Formula & Space group & experiment & Method & Remark & Result \\
\hline
orthorhombic MoSi2 & Fddd, no. 70 & MoSi2 (I4/mmm): formation enthalpy = -130 kJ/mol & r2SCAN & - & formation energy -0.38 eV per atom \\
(112)-oriented tetragonal Tl2GaGe2Si2BO12 surface & I-4, no. 82 & - & r2SCAN & may be polar & surface energy 1.01 J/m² \\